DFT results

- perovskite phase of SrHfO3, (111) film at 0% biaxial strain, space group Pnma, pseudocubic axes a ≤ b ≤ c: r2SCAN+rVV10 (remark: this method missed its lab check; r2SCAN+rVV10 missed a lab check of how strain shifts anatase's soft mode) soft-mode share of the ionic permittivity along b 0.15, soft-mode share of the ionic permittivity along c 0.15